DFT results

formula  symmetry  system  method  remark  result
ordered AlSb0.75As0.25  P-43m, cubic  Cl-on-Sb substitution, ordered phase of the alloy, optimal growth conditions for incorporation, chemical potentials of -2.47 eV (Cl) and -0.48 eV (Sb) relative to their elemental references  r2SCAN+rVV10 with HSE06 band edges  the defect may not keep this charge in a larger cell; not checked against measurements  defect formation energy at the valence band maximum (q = -1) 4.24 eV
tetragonal O3PbTi  -  Er-on-Pb substitution, dopant-favourable growth limit, (Δμ_Er, Δμ_Pb) = (-5.83, 0) eV with respect to the elements  r2SCAN with HSE06 band edges  the guest's 4f shell is frozen; not checked against measurements  defect formation energy at the valence band maximum (q = +1) -1.64 eV; defect formation energy at the valence band maximum (q = 0) 1.33 eV; formation energy ΔEf with the Fermi level at the center of the bandgap -0.11 eV
Zn2SnO4  P4122  Y on Sn's site, with chemical potentials relative to the elements of 0 eV for Y and 0 eV for Sn  r2SCAN with HSE06 band edges  not checked against measurements  defect formation energy at the valence band maximum (q = +1) -2.43 eV; defect formation energy at the valence band maximum (q = -1) -1.10 eV; formation energy ΔEf with the Fermi level at the center of the bandgap -2.74 eV
C-type La2O3  -  interstitial Mg, chemical potentials referenced to the elemental phases  DFT-HSE06  a lower state may be missing; not checked against measurements  defect formation energy at the valence band maximum (q = +2) -6.12 eV
stibnite S3Sb2  -  interstitial C, dopant-favourable growth limit, μ_C − μ_C(elemental) = 0 eV  r2SCAN+rVV10 with HSE06 band edges  a lower state may be missing; not checked against measurements  defect formation energy at the valence band maximum (q = -2) 4.84 eV; formation energy ΔEf with the Fermi level at the center of the bandgap 2.94 eV
rhombohedral YOF  R-3m  Pt on Y's site, with the pure elements as reservoirs  DFT-HSE06  a hybrid suits this metal reservoir poorly; not checked against measurements  defect formation energy at the valence band maximum (q = -1) 12.85 eV; defect formation energy at the valence band maximum (q = -3) 22.12 eV
zincblende CdS  -  Ir-on-Cd substitution, dopant-favourable growth limit, (Δμ_Ir, Δμ_Cd) = (0, -0.73) eV with respect to the elements  r2SCAN with HSE06 band edges  an unsure finite-size correction; not checked against measurements  defect formation energy at the valence band maximum (q = +3) 0.81 eV
Al2MgO4 spinel  -  C-on-O substitution, dopant-favourable growth limit, (Δμ_C, Δμ_O) = (0, -5.36) eV with respect to the elements  r2SCAN with HSE06 band edges  an unsure finite-size correction; not checked against measurements  defect formation energy at the valence band maximum (q = +6) -7.33 eV; defect formation energy at the valence band maximum (q = +5) -5.46 eV
rhombohedral perovskite AlLaO3  -  interstitial Mo, chemical potentials referenced to the elemental phases  DFT-HSE06  a lower state may be missing; the guest may have taken a host atom's site; a hybrid suits this metal reservoir poorly; not checked against measurements  defect formation energy at the valence band maximum (q = +5) -4.30 eV; defect formation energy at the valence band maximum (q = +4) -2.29 eV
BiSbTe3  P2/m, monoclinic  Cu-on-Bi substitution, ordered phase of the alloy, optimal growth conditions for incorporation, chemical potentials of -0.14 eV (Cu) and -0.67 eV (Bi) relative to their elemental references  r2SCAN+rVV10 with HSE06 band edges + a hydrogenic model with r2SCAN's band mass  an unsure finite-size correction; not checked against measurements  defect formation energy at the valence band maximum (q = 0) 0.78 eV; defect formation energy at the valence band maximum (q = -1) 0.79 eV
3R-InSe  -  interstitial Cr, dopant-favourable growth limit, μ_Cr − μ_Cr(elemental) = -0.2 eV  r2SCAN+rVV10 with HSE06 band edges  a lower state may be missing; an unsure finite-size correction; not checked against measurements  defect formation energy at the valence band maximum (q = +3) 0.91 eV
monoclinic HfO2  P21/c  Co on Hf's site, in the growth that favours it most, with chemical potentials relative to the elements of -1.77 eV for Co and -9.21 eV for Hf  r2SCAN with HSE06 band edges  the defect may not keep this charge in a larger cell; an unsure finite-size correction; not checked against measurements  defect formation energy at the valence band maximum (q = -4) 18.15 eV
cubic BN  -  Au-on-B substitution, chemical potentials referenced to the elemental phases  DFT-HSE06  not converged with the cell's size; not checked against measurements  defect formation energy at the valence band maximum (q = -2) 21.25 eV
2H-MoTe2  P63/mmc  interstitial Ti, in the growth that favours it most, with chemical potentials relative to the elements of -1.79 eV for Ti  r2SCAN+rVV10 with HSE06 band edges  a lower state may be missing; not checked against measurements  defect formation energy at the valence band maximum (q = -2) 4.58 eV; formation energy ΔEf with the Fermi level at the center of the bandgap 2.43 eV
ordered Ga0.25Al0.75P  P-43m, cubic  Ir-on-Ga substitution, ordered phase of the alloy, optimal growth conditions for incorporation, chemical potentials of -1.21 eV (Ir) and -0.42 eV (Ga) relative to their elemental references  r2SCAN with HSE06 band edges  an unsure finite-size correction; not checked against measurements  defect formation energy at the valence band maximum (q = -3) 10.05 eV
CN4Si2  Aea2, orthorhombic  interstitial Ta, chemical potentials referenced to the elemental phases  DFT-HSE06  a lower state may be missing; a hybrid suits this metal reservoir poorly; not checked against measurements  defect formation energy at the valence band maximum (q = 0) 2.44 eV; defect formation energy at the valence band maximum (q = -1) 5.22 eV; defect formation energy at the valence band maximum (q = -3) 15.82 eV
ordered In0.25Al0.75As  P-43m, cubic  Ba-on-In substitution, ordered phase of the alloy, optimal growth conditions for incorporation, chemical potentials of -2.64 eV (Ba) and -0.63 eV (In) relative to their elemental references  r2SCAN with HSE06 band edges + a polaron self-interaction correction  not checked against measurements  defect formation energy at the valence band maximum (q = 0) 3.38 eV
alpha-GeSe  -  Er-on-Ge substitution, μ_Er = 0 eV and μ_Ge = 0 eV, referenced to the elements  r2SCAN+rVV10 with HSE06 band edges  the guest's 4f shell is frozen; not checked against measurements  defect formation energy at the valence band maximum (q = +1) -4.21 eV; formation energy ΔEf with the Fermi level at the center of the bandgap -3.53 eV
ordered Mg0.5Zn0.5O  Pmc21, orthorhombic  Bi-on-Mg substitution, ordered phase of the alloy, optimal growth conditions for incorporation, chemical potentials of 0 eV (Bi) and -3.81 eV (Mg) relative to their elemental references  r2SCAN with HSE06 band edges + a hydrogenic model with r2SCAN's band mass  the host itself is unstable; the chemical potentials are unsure; not checked against measurements  defect formation energy at the valence band maximum (q = 0) 2.16 eV
B3 AlP  -  Te-on-P substitution, dopant-favourable growth limit, (Δμ_Te, Δμ_P) = (-0.95, -1.49) eV with respect to the elements  r2SCAN with HSE06 band edges  not checked against measurements  defect formation energy at the valence band maximum (q = +1) -1.09 eV; formation energy ΔEf with the Fermi level at the center of the bandgap 0.05 eV
ordered GeSe0.25S0.75  P-1, triclinic  interstitial Cr, alloy with ordered site occupancies, growth conditions best suited to forming the defect, μ_Cr − μ_Cr(elemental) = -1.76 eV  r2SCAN+rVV10 with HSE06 band edges  a lower state may be missing; not checked against measurements  defect formation energy at the valence band maximum (q = +3) 1.20 eV; defect formation energy at the valence band maximum (q = +2) 1.47 eV; defect formation energy at the valence band maximum (q = +1) 2.04 eV; defect formation energy at the valence band maximum (q = 0) 3.02 eV; defect formation energy at the valence band maximum (q = -1) 4.36 eV; formation energy ΔEf with the Fermi level at the center of the bandgap 2.85 eV
yttrium aluminum garnet (Al5O12Y3)  -  interstitial Pd, chemical potentials referenced to the elemental phases  DFT-HSE06  a lower state may be missing; a hybrid suits this metal reservoir poorly; not checked against measurements  defect formation energy at the valence band maximum (q = 0) 5.86 eV
GaAl7N8  Cm  Li on Ga's site, an ordered alloy, in the growth that favours it most, with chemical potentials relative to the elements of -0.56 eV for Li and -0.27 eV for Ga  r2SCAN with HSE06 band edges  not checked against measurements  defect formation energy at the valence band maximum (q = -2) 7.73 eV; formation energy ΔEf with the Fermi level at the center of the bandgap 2.50 eV
luzonite Ga3AlAs4  P-43m  interstitial Na, an ordered alloy, in the growth that favours it most, with chemical potentials relative to the elements of -0.63 eV for Na  r2SCAN with HSE06 band edges  a lower state may be missing; not checked against measurements  defect formation energy at the valence band maximum (q = +1) 0.49 eV; formation energy ΔEf with the Fermi level at the center of the bandgap 1.33 eV
AsGeSe  Pnna, orthorhombic  Bi-on-Se substitution, dopant-favourable growth limit, (Δμ_Bi, Δμ_Se) = (-0.35, -0.5) eV with respect to the elements  r2SCAN+rVV10 with HSE06 band edges  not converged with the cell's size; not checked against measurements  defect formation energy at the valence band maximum (q = +3) 0.84 eV; defect formation energy at the valence band maximum (q = +1) 0.71 eV; defect formation energy at the valence band maximum (q = 0) 1.42 eV; defect formation energy at the valence band maximum (q = -1) 2.88 eV; formation energy ΔEf with the Fermi level at the center of the bandgap 1.42 eV
trigonal Te  P3121  interstitial Au, with chemical potentials relative to the elements of 0 eV for Au  r2SCAN+rVV10 with HSE06 band edges + a hydrogenic model with r2SCAN's band mass  an unsure finite-size correction; a lower state may be missing; not checked against measurements  defect formation energy at the valence band maximum (q = 0) 1.35 eV
Pb2ZrTiO6  R3m  Re on Zr's site, in the growth that favours it most, with chemical potentials relative to the elements of 0 eV for Re and -6.29 eV for Zr  r2SCAN with HSE06 band edges  not checked against measurements  defect formation energy at the valence band maximum (q = -3) 10.01 eV; formation energy ΔEf with the Fermi level at the center of the bandgap -0.21 eV
quartz-type GeO2  -  Li-on-Ge substitution, dopant-favourable growth limit, (Δμ_Li, Δμ_Ge) = (-3.34, -3.08) eV with respect to the elements  r2SCAN with HSE06 band edges  not checked against measurements  defect formation energy at the valence band maximum (q = +2) 2.31 eV; defect formation energy at the valence band maximum (q = +1) 4.28 eV; defect formation energy at the valence band maximum (q = 0) 6.67 eV; defect formation energy at the valence band maximum (q = -1) 9.33 eV; defect formation energy at the valence band maximum (q = -2) 13.02 eV; formation energy ΔEf with the Fermi level at the center of the bandgap 6.58 eV
zincblende SZn  F-43m, cubic  vanadium-on-Zn substitution, dopant-favourable growth limit, (Δμ_V, Δμ_Zn) = (-1.59, -0.9) eV with respect to the elements  r2SCAN with HSE06 band edges  not checked against measurements  defect formation energy at the valence band maximum (q = +2) -0.61 eV; defect formation energy at the valence band maximum (q = +1) -0.62 eV; defect formation energy at the valence band maximum (q = 0) 1.30 eV; defect formation energy at the valence band maximum (q = -1) 4.88 eV; formation energy ΔEf with the Fermi level at the center of the bandgap 1.06 eV
Zn4SeS3  P-43m  Sn on Se's site, an ordered alloy, with the pure elements as reservoirs  DFT-HSE06  not checked against measurements  defect formation energy at the valence band maximum (q = -2) 9.63 eV
trigonal LiNbO3  -  Pt-on-Nb substitution, dopant-favourable growth limit, (Δμ_Pt, Δμ_Nb) = (-0.03, -7.72) eV with respect to the elements  r2SCAN with HSE06 band edges  not checked against measurements  defect formation energy at the valence band maximum (q = -2) 7.87 eV; defect formation energy at the valence band maximum (q = -3) 11.99 eV; formation energy ΔEf with the Fermi level at the center of the bandgap 1.37 eV
O4SiZr  I41/amd, tetragonal  C-on-O substitution, dopant-favourable growth limit, (Δμ_C, Δμ_O) = (0, -4.36) eV with respect to the elements  r2SCAN with HSE06 band edges  not checked against measurements  defect formation energy at the valence band maximum (q = +3) -3.24 eV; defect formation energy at the valence band maximum (q = +1) 1.78 eV; defect formation energy at the valence band maximum (q = 0) 4.54 eV; defect formation energy at the valence band maximum (q = -1) 8.00 eV; defect formation energy at the valence band maximum (q = -2) 12.39 eV; formation energy ΔEf with the Fermi level at the center of the bandgap 4.54 eV